First-principles data

We ran r2SCAN meta-GGA on trigonal ZnCr₄AsS₄ (P3m1) and found that its misfit strain for the best symmetry-preserving match to GaN(0001) is 1.8 %, its minimal coincident interface area (MCIA) with GaN(0001) at 2% tolerance is 35 Å², its in-plane strain for the best simple symmetry-conserving match to (0001)-oriented GaN is 11.9 % and its misfit strain for the best simple lattice match to GaN(0001) is 11.9 %.
We ran HSE06+SOC on CdSe/Zn0.3125Mg0.6875Se0.1875Te0.8125 on ZnTe(001) and found that its conduction band offset of Zn₀.₃₁₂₅Mg₀.₆₈₇₅Se₀.₁₈₇₅Te₀.₈₁₂₅ with respect to CdSe is 1.37 eV, its valence band offset of CdSe with respect to Zn₀.₃₁₂₅Mg₀.₆₈₇₅Se₀.₁₈₇₅Te₀.₈₁₂₅ is -0.266 eV, its calculated band gap Eg of CdSe is 1.38 eV and its calculated band gap Eg of Zn₀.₃₁₂₅Mg₀.₆₈₇₅Se₀.₁₈₇₅Te₀.₈₁₂₅ is 2.48 eV.